Simulation summary

Crystal & System & Functional & Remark & Passivation reaction energy (negative if exothermic) exchanging atoms with Cl2 molecules and O2 molecules (Fermi level at mid-gap of 4H-SiC) [eV] \\
\hline
O dangling bond (backed by one Si) with Cl in place of the O near the interface of SiO2 on the polar faces of 4H-SiC & d = 3.3 Å into a-SiO$_2$ from interface 1, 4H-SiC(0001) Si face / a-SiO$_2$ & HISS & one site in one model; not checked against measurements & -0.53 \\